At the DFT (r2SCAN) level, an O atom (bonded to 1 In, 1 Ga and 1 Zn; 3.66 Å from the defect) at an O vacancy holding one H (charge +1; as H on metal; the missing O was bonded to 2 In, 1 Ga and 1 Zn; nearest metals Ga at 1.6 Å, Zn at 2.0 Å, In at 2.2 Å, In at 2.6 Å and Zn at 3.3 Å) in a-InGaZnO4 (cooling rate 3 K/ps) (remark: such values missed their lab check; a learned potential made the glass; the sign means little, as η is near 1) shows a NQCC C_Q for ¹⁷O of 3.55 MHz and a quadrupole asymmetry parameter η of 0.92.